{"compound": "MgGe0.25Si0.75P2", "space_group": "I-42d", "system": "substitutionally disordered alloy", "method": "HSE06", "Ec(k ≈ (0.1, 0, 1)) − E_VBM [eV]": 2.37}